First-principles data

Task: estimate the r2SCAN result for Mg₂In₂La₂PtLi (P1, No. 1).
Answer: density of states within about 0.4 eV of the Fermi level 0.558 states/eV per atom

Q: What does HSE06 give for Sr₂Pt₃Sn (R3̄m, No. 166)?
A: The density of states within about 0.4 eV of the Fermi level is 0.368 states/eV per atom.

Task: estimate the LDA result for the point defect Al_Zn in antiperovskite Ni₃ZnC (1 in 8).
Answer: density of states within about 0.4 eV of the Fermi level 0.677 states/eV per atom

Q: What does PBEsol give for the point defect In_Si in Co₃Si (P6₃/mmc, No. 194) (1 in 6)?
A: The density of states within about 0.4 eV of the Fermi level is 1.335 states/eV per atom, the spin polarisation near the Fermi level is -48.24 %, the net spin moment of the cell is 18.1 μB and the largest spin moment on one atom is 1.107 μB.

Q: What does HSE06 give for the neutral point defect Va_Ti in TiRu₃O₈ (P2/m, No. 10) (48-atom cell)?
A: The density of states within about 0.4 eV of the Fermi level is 0.324 states/eV per atom.

Q: What does HSE06 give for the point defect Al_Ga in TaPd₉Ga₂ (P4/mmm, No. 123) (1 in 8)?
A: The density of states within about 0.4 eV of the Fermi level is 0.247 states/eV per atom.

Task: estimate the optB88-vdW result for the point defect As_S in MnNi₃S₄ (P4̄3m, No. 215) (1 in 16).
Answer: density of states within about 0.4 eV of the Fermi level 0.614 states/eV per atom

Q: What does r2SCAN give for the point defect Pb_Ga (8-fold site) in Zr₅Ga₄ (P6₃/mcm, No. 193) (1 in 16)?
A: The density of states within about 0.4 eV of the Fermi level is 0.870 states/eV per atom.

Q: What does HSE12s give for Ta₃Ni (Pm3̄n, No. 223)?
A: The density of states within about 0.4 eV of the Fermi level is 0.774 states/eV per atom.

Task: estimate the AM05 result for Na2RuF6 (P-31m).
Answer: density of states within about 0.4 eV of the Fermi level 0.459 states/eV per atom, spin polarisation near the Fermi level -99.31 % and largest spin moment on one atom 1.533 μB

Q: What does HSE06 give for BaGaP₂O₈ (C2/m, No. 12)?
A: The density of states within about 0.4 eV of the Fermi level is 0.433 states/eV per atom.

Task: estimate the LDA result for the point defect Si_Al in Zr₅AlSb₃ (P6₃/mcm, No. 193) (1 in 4).
Answer: density of states within about 0.4 eV of the Fermi level 0.470 states/eV per atom

Task: estimate the r2SCAN result for the point defect Hg_Zn (next to 4 Hf, 4 Y and 3 Zn) in Y₂Hf₃Zn₂ (R3m, No. 160) (1 in 8).
Answer: density of states within about 0.4 eV of the Fermi level 0.662 states/eV per atom

Task: estimate the rVV10 result for the point defect As_S (site 3 of 3) in ZrPtS₃Te (P3m1, No. 156) (3.7% As).
Answer: density of states within about 0.4 eV of the Fermi level 0.315 states/eV per atom

Task: estimate the HISS result for Ti6CO2 (Pnnm).
Answer: density of states within about 0.4 eV of the Fermi level 0.432 states/eV per atom

Q: What does PBEsol give for Ca2LaYAl4Si4 (C2/m)?
A: The density of states within about 0.4 eV of the Fermi level is 0.420 states/eV per atom, the shear modulus (Hill average) is 50.92 GPa, the Young's modulus (Hill average) is 122.8 GPa, the highest zone-centre vibration of the computed cell is 457.8 cm⁻¹, the energy of mixing from CaLaAl2Si2 and CaYAl2Si2 in the P-3m1 structure is 4.645 meV/atom and the Poisson's ratio (Hill average) is 0.206.

Q: What does r2SCAN-L give for the point defect Ga_Pt in moncheite (platinum ditelluride) (1 in 9)?
A: The density of states within about 0.4 eV of the Fermi level is 0.368 states/eV per atom.

Task: estimate the AM05 result for the point defect Re_Si in CaF2-type nickel disilicide (1 in 32).
Answer: density of states within about 0.4 eV of the Fermi level 0.338 states/eV per atom

Q: What does HSE06 give for the point defect Na_In (6-fold site) in Pt₂In₃ (P3̄m1, No. 164) (1 in 18)?
A: The density of states within about 0.4 eV of the Fermi level is 0.200 states/eV per atom.

Task: estimate the LDA result for Sn substituting for In in TiVInC (P-3m1) (1 in 8).
Answer: density of states within about 0.4 eV of the Fermi level 0.559 states/eV per atom

Q: What does LDA give for Sc₄Sb₃Te (Cmmm, No. 65)?
A: The density of states within about 0.4 eV of the Fermi level is 0.401 states/eV per atom.

Q: What does r2SCAN give for the neutral point defect Y_Pt in MgYPt₂ (Fm3̄m, No. 225) (32-atom cell)?
A: The density of states within about 0.4 eV of the Fermi level is 0.446 states/eV per atom.

Q: What does BEEF-vdW give for PtAuAg₂ (R3̄m, No. 166) (remark: doubtful)?
A: The density of states within about 0.4 eV of the Fermi level is 0.380 states/eV per atom.

Task: estimate the r2SCAN+D3(BJ) result for the point defect Ta_Zr in ZrPt₂Se₆ (P3̄m1, No. 164) (1 in 4).
Answer: density of states within about 0.4 eV of the Fermi level 0.182 states/eV per atom